Formula  Symmetry  Case  Functional  Remark  Result
BaMoO4  I41/amd  (101) surface, ending in O over Mo, O and 2 O, from the bulk band edges  HSE06  -  E$_{vac}$ − E$_{CBM}$ 4.35 eV
As$_2$OSSr$_5$  No. 123  (001) surface plane, top layer SrS, then Sr, from the bulk band edges  r2SCAN+rVV10  -  E$_{vac}$ − E$_{CBM}$ 2.33 eV
CaFe2O4-type magnesium aluminium oxide  -  chlorine substituting for oxygen (ClO), 4c site (0.3, 0.25, 0.83), most favorable growth conditions for this defect  r2SCAN with HSE06 band edges  further charges may be stable  formation energy in the +1 charge state with the Fermi level at the valence band maximum -1.07 eV; formation energy in the -1 charge state with the Fermi level at the valence band maximum 13.85 eV
orthorhombic praseodymium orthoborate  -  boron vacancy (VB)  r2SCAN with HSE06 band edges  4f levels left out  charge-state transition level (+2/+1) referenced to the VBM 0.78 eV; charge-state transition level (+2/+1) under the CBM 5.56 eV; charge-state transition level (+1/-1) referenced to the VBM 2.28 eV; charge-state transition level (+1/-1) under the CBM 4.06 eV; charge-state transition level (-1/-2) referenced to the VBM 2.78 eV; charge-state transition level (-1/-2) under the CBM 3.57 eV